DFT results

Formula, Space group, Case, Method, Result
pentatitanium trisilicide, "P63/mcm, no. 193", "migration of the He interstitial, top of the minimum-energy path for diffusion along [001], 6 Ti in the first coordination shell of He", DFT-r2SCAN, d_min(He-Ti) 2.14 angstrom; He offset from the nearest ideal Ti position 2.02 angstrom; He jump distance 2.56 angstrom
AlTi2C, "P63/mmc, no. 194", "one He atom captured by the Al monovacancy, He in 3-fold Ti coordination", DFT-r2SCAN, d_min(He-Ti) 2.24 angstrom; off-centre distance of helium from the closest ideal aluminum site (vacated) 1.01 angstrom